Simulation summary

the aqueous cleavage of the Si-Ge bond of Si(OSiH3)(GeH3)2-GeH3 (a cluster model of SiGe under its native oxide) by OH⁻, 3 further explicit waters, etchant at 1 mol/L, associative path; ωB97M-V/SMD//B3LYP-D4 (remark: this method missed its lab check; rough, as its top isn't a saddle; ωB97M-V's barriers for Ge and SiGe are far above those from measured etch rates); gas-phase electronic part of the Gibbs energy barrier at 25 °C -34.9 kJ/mol; continuum solvation part of the Gibbs energy barrier at 25 °C 6.0 kJ/mol; zero-point part of the Gibbs energy barrier at 25 °C 9.2 kJ/mol; thermal enthalpy part of the Gibbs energy barrier at 25 °C 1.1 kJ/mol; entropic (-TΔS) part of the Gibbs energy barrier at 25 °C 53.1 kJ/mol